Simulation summary

ωB97X-D3(BJ) predicts that gaseous CrO2H(NMe2)⁻ (doublet, anion of: (dimethylamido)hydridodioxochromium) has a Hirshfeld charge of the chromium atom of 0.50 e, a q_Hirshfeld per O atom of -0.48 e, a partial charge (Hirshfeld) of the lone H on central Cr of -0.17 e, a Hirshfeld charge on the NMe2 ligand of -0.36 e, a Hirshfeld spin density on Cr of 0.99 and a Hirshfeld spin population per O atom of -0.04.